Within rev-vdW-DF2, Tl₂Ga₂SeTe₃ [Fmm2, no. 42] is found to have a calculated smallest direct gap of 0.227 eV.